DFT results

Mg-doped anatase TiO$_{2}$ with 1 Mg substituting for Ti and 1 oxygen vacancy per 8 formula units (lowest-energy config. found, zero-stress cell, s.g. Cm, ideal-anatase axes a ≤ b, monodomain, const. strain, 0 K) was studied in LDA (remark: the same calculation in r2SCAN+rVV10 missed its lab check; the anatase cell is probably only metastable; the cell is polar, so this may be a frozen ferroelectric's response), where its lowest eigenvalue of ε(0) equals 19.1, its middle eigenvalue of the static dielectric tensor equals 35.0 and its ε$_{static}$ (largest eigenvalue) equals 77.0.
Within ωB97M-V/SMD//B3LYP-D4, the aqueous-phase Si-Si bond-breaking reaction of HF$_{2}$⁻ with the SiF-Si dimer of a nine-atom Si(100) cage saturated with hydrogen (a cluster model of silicon) (extra explicit waters: 3, etchant: 1 M, mechanism: associative) (remark: this method missed its lab check; the change with temperature is unreliable) is found to have a maximum Gibbs energy rise from the reactants or any minimum to a later transition state at 80 °C of 68.7 kJ/mol and a decadic logarithm of the Eyring–Polanyi rate per bond in s⁻¹ at 80 °C with etchant at 1 mol dm⁻³ of 2.7.
The etch step (*NH)2(*O)SiF + HF(g) + HF(g) → (*NH)(*O)SiF2···*NH2 + HF(g) (HF adding across the Si-N back bond, with a second HF as the proton's relay; NH in place of two of the site's O neighbours) on α-cristobalite SiO2(101) with 4.9 single silanols per nm² (1.63 nm² cell) was studied in rev-vdW-DF2//r²SCAN+rVV10 (remark: r2SCAN+rVV10 missed its lab check on barriers; a higher saddle may lie on the way; the saddle covers only a later part of the step; the saddle covers only part of the step), where its E$_{a}$,rev (from the adsorbed products) equals 0.28 eV.
The reaction O-H* + HfCp(NMe2)3 → O-Hf(C5H5)(NMe2)2* + HNMe2 (HfCp(NMe2)3 = (cyclopentadienyl)tris(dimethylamido)hafnium) on amorphous HfO$_{2}$ with 6.7×10¹⁴ OH/cm² (lateral cell area: 1.19 nm²) was studied in r²SCAN+rVV10 (remark: one patch of a glass that a learned potential made), where its d$_{TS}$(H–N) of the bond formed in the reaction equals 1.45 Å, its d$_{TS}$(Hf–O) of the bond formed in the reaction equals 2.11 Å, its d$_{TS}$(O–H) of the bond cleaved in the reaction equals 1.12 Å, its d$_{TS}$(Hf–N) of the bond cleaved in the reaction equals 2.19 Å, its lower limit on the imaginary-mode wavenumber at the TS equals 219 cm⁻¹ and its ZPE(TS) − ZPE(separated reactants) equals 0.09 eV.
Within rev-vdW-DF2, HCOOH adsorbed on Ru(10-15) precovered with 0.6 cymene per nm² (1.69 nm² cell, cymene: p-cymene) (remark: an adsorbed state may be short-lived; the search may have missed a lower arrangement of the layer) is found to have a net Bader charge of the adsorbate of -0.51 e, a ΔWF on adsorption of 0.01 eV and a highest harmonic vibrational frequency of the adsorbate of 3545 cm⁻¹.
Within PBEsol ΔSCF on r²SCAN+rVV10 geometries, an N atom (in C6H18N3Si; bonded to 2 C and Si; N-C 1.44 to 1.45 Å, N-Si 1.74 Å) of reacted SiH(NMe2)3 (split into C6H18N3Si (on Ru) and H (on Ru)) on bare RuAl (110) substrate (at a coverage of 1.00/nm²) (remark: not checked against measurements; other products may be lower) is found to have a shift in nitrogen 1s binding energy from that of nitrogen bonded to 2 C and Si in tris(dimethylamino)silane vapour, on adding the work function of the surface without the adsorbate of -0.80 eV.
Within r²SCAN+rVV10, one Ar atom in non-crystalline Si$_{2}$N$_{2}$O (at the saddle point of the bottleneck found in one amorphous cell, encircled by 6 Si, 5 N and 1 O atoms, centered 1.56 Å from the closest unperturbed network atom, Ar and O making the closest contact at 2.23 Å) (remark: a learned potential made the glass) is found to have a maximum guest harmonic frequency in the frozen-host approximation of 420 cm⁻¹ and an ω$_{harm}$ of the guest (2nd highest mode, fixed host) of 290 cm⁻¹.
Within rev-vdW-DF2, a C5H5 adsorbate layer on the molybdenum (321) surface (simulation cell of 1.67 nm² in the surface plane) (remark: not checked against measurements) is found to have an E$_{f}$ per adsorbate at 4.2 nm⁻² (average, referenced to CH$_{4}$(g) and H$_{2}$(g)) of 4.13 eV.